Simulation summary

r²SCANh gives trigonal Ga4P2AsSb [#156] a calculated minimum vertical band gap of 0.366 eV.